Computed values

Formula  Symmetry  Theory  Phonon energy at which the cumulative resistivity at 77 K reaches 50% of its total [meV]
LaPdGe2  Cmcm  r²SCAN  10
HfRuIrIn  F-43m  PBEsol+SOC  14
CaZn4  I4/mmm  r²SCAN  8.4
LaMg2AuSn  I4mm  r²SCAN  7.9
Y3Ru2Ge3  Cmcm  r²SCAN  14
Zr2CuSb3  P-4m2  r²SCAN  11
La3Te2S  P-3m1  PBEsol+SOC  10
BaPt5  P6/mmm  r²SCAN  9.9
Zr3CuO  Cmcm  r²SCAN  12
SmRhSn  P-62m  r²SCAN  10
Ti2Ta2In  I4/mmm  PBEsol+SOC  13
Ti4VRh3  I4/mmm  r²SCAN  18
SrPtSb  P-6m2  r²SCAN  7.1
Y4AsP2S  P2/m  r²SCAN  17
HfRh4Zn2Al  P4/mmm  r²SCAN  16
Ti4As3  I-43d  r²SCAN  16
BaCuIn2Sn  I4mm  PBEsol+SOC  9.0
ZrTe4  P4/mcc  r²SCAN  8.7
BaAuGa  P213  PBEsol+SOC  7.8
LaMg8Zn4  I4/mmm  r²SCAN  10
RuRh2Ga3  P4/mmm  r²SCAN  13
Sc3Cu4Ge2Si2  Immm  r²SCAN  17
YPdSn  P-62m  r²SCAN  11
NiCuSb2  P-3m1  r²SCAN  12
LaPtAgAl2  P4/nmm  r²SCAN  9.0
Ta4AlC3 MAX phase  -  r²SCAN  16
Ti4CN3  P2/c  PBEsol  27
Pd2Si  Pnma  r²SCAN  9.2
CaZn2Al2  I4/mmm  r²SCAN  14
W2CoB2  Immm  r²SCAN  20
LaPdAu4  P-6m2  r²SCAN  4.2
BaRhPdSn2  P4/nmm  r²SCAN  8.6